{"formula": "WPt2", "sg": "Immm", "case": "-2.25% uniaxial strain along [100], other dimensions held", "xc": "EAM (force field)", "strain energy Es [meV atom⁻¹]": 8.493, "stress along the uniaxial loading direction (positive for tension) [GPa]": -7.874}
{"formula": "GaY3Se2", "sg": "Immm, #71", "case": "(001) in-plane biaxial strain of +2%", "xc": "PET-OMAD-S (machine-learned potential)", "lowest q = 0 optical phonon frequency ν_opt (minus sign if imaginary) [cm^-1]": 87.78}